compound	space group	case	theory	remark	result
CH3CH2I(ads) → CH2CH2I(ads) + H(ads) on Ru(0001) at a CH2CHCH2 precoverage of 2.9 nm⁻²	-	cell cross-section 1.02 nm^2	RPBE//rev-vdW-DF2	the reactant is unbound in this method, so this means little	activation energy (E_a) relative to the adsorbed reactant state 1.43 eV
zinc-blende Si0.5Ge0.5	F-43m	Sb_Si–B_Si pair, an ordered alloy, charge 0, Cs symmetry, local vibrational mode: the highest of 3	r²SCAN	-	mode kinetic energy fraction on the defect B 0.92; fraction of the mode's kinetic energy on a Ge atom 2.13 Å from the defect's B atom 0.04; angular deviation from ⟨100⟩ of the motion of the boron atom in the defect 18 deg
amorphous indium zinc oxide with an atomic In:Zn ratio of 5:1	-	O atom (bonded to 3 In and 1 Zn; 2.91 Å from the defect) at an O vacancy with one H 4.1 Å away (charge +1; as H on metal; the missing O was bonded to 4 In; the metals nearest to the vacant site are In at 2.2 Å, In at 2.3 Å, In at 2.5 Å, In at 2.7 Å and Zn at 2.9 Å)	HSE06 on r2SCAN geometries	such values missed their lab check; a learned potential made the glass	nuclear quadrupole coupling constant C_Q of ¹⁷O 5.37 MHz
the gas-phase reaction Hf(CH3O)3Cp + cyclo[NHSiH2NHSiH2] → Hf(cyclo[NSiH2NHSiH2])(CH3O)2Cp + CH3OH	-	second reactant: a molecular model of a silazane ring of two Si; surface modeled: silicon nitride	ωB97X-D3(BJ)	a structure keeps a stray imaginary mode	entropy of reaction at 298 K and 1 bar -9.3 J/(mol K)
Co1 Sn1	P6/mmm	1/3[11-20](0001) slip, interplanar spacing 2.10 Å at the slip plane	RPBE on r2SCAN geometries	not checked against measurements	unstable stacking energy, atoms relaxed only perpendicular to the fault plane 1062 mJ/m²
solution-phase (water) cleavage of Si-H in cluster Si(CH3)3-H representing H-rich SiC or SiCO, by OH⁻	-	associative pathway, 3 additional explicit waters, etchant concentration 1 mol/L	ωB97M-V/SMD//B3LYP-D4	this method missed its lab check	maximum Gibbs energy rise from the reactants or any minimum to a later transition state at 25 °C 80.4 kJ/mol; log10 of the Eyring rate constant per bond (s⁻¹) at 25 °C and 1 M etchant -1.3; Eyring log(k_2/M⁻¹ s⁻¹) per bond at 25 °C and infinite dilution -1.3
α-cristobalite SiO2(101) with a single-silanol density of 4.9 nm⁻²	-	reaction O-BH2* + NH3 → O-BH(NH2)* + H2 (co-reactant's ligand exchange; following O-H* + BH3 → O-BH2* + H2; the grafted B is bonded to one O of the surface), slab area 1.63 nm² per cell	r2SCAN+rVV10	not checked against measurements	pre-reaction adsorption energy (negative = energetically favorable) -1.34 eV; ΔE from infinitely separated reactants to infinitely separated products -1.36 eV; ΔE_rxn from separated reactants to products still adsorbed on the surface -1.39 eV; energy of desorption of the volatile reaction product 0.04 eV
the reaction SiCH3* → CH3* + Si* on Mo/Si-terminated tetragonal MoSi2(110)	-	-	harmonic transition-state theory on RPBE//rev-vdW-DF2	-	base-10 logarithm of the forward reaction rate constant in s⁻¹ at 200 °C -1.1; base-10 logarithm of the forward reaction rate constant in s⁻¹ at 300 °C 1.2; base-10 logarithm of the forward reaction rate constant in s⁻¹ at 400 °C 2.8; base-10 logarithm of the per-site reverse rate constant in s⁻¹ at 300 °C and unit coverages 8.6